DFT results

r2SCAN+rVV10 gives the reaction Y-O-H* + ZrCl4 → Y-O-ZrCl3* + HCl (next cycle's ligand exchange; following O-H* + YCp3 → O-Y(C5H5)2* + CpH and then O-Y(C5H5)2* + H2O → O-Y(C5H5)(OH)* + CpH and then O-Y(C5H5)(OH)* + H2O → O-Y(OH)2* + CpH; the grafted Y is bonded to three O and one OH of the surface) on α-cristobalite SiO2(101) with 4.9 single silanols per nm² (1.63 nm² cell) (remark: a surface group had already gained or lost an atom, unlike in the equation; the starting fragment isn't quite the equation's; so low a frequency is only rough) a transition-state ν_imag (lower bound) of 57 1/cm.